First-principles data

Formula	Space group	Theory	V 3d partial density of states at the Fermi level per eV per V atom	Fe 3d partial density of states at the Fermi level per eV per Fe atom	Ir 5d partial density of states at the Fermi level per eV per Ir atom
tetragonal V₅FeIr₄	P4/mmm	r²SCAN	1.19	0.61	0.37